Computed values

DFT-HSE06 gives the silicon atom jump along Si(0)-Si(II)-O at the interface between Si(110) and SiO2 (model H, entry 9, with Si-Si distance 2.36 Å and Si-O-Si angle 122°) a formation energy with respect to the atom in crystalline silicon of 2.82 eV, a reaction energy ΔE for the diffusion step of -0.260 eV and a migration barrier height ΔEm of 0.39 eV.